DFT results

Formula  Symmetry  Case  Method  Volume [A^3/atom]
Ti4NbMo3C4  R3m, #160  -  r2SCAN+SOC  12.9
In3AlSb3As  Cm, #8  -0.5% uniaxial strain along [100]  PBEsol  31.3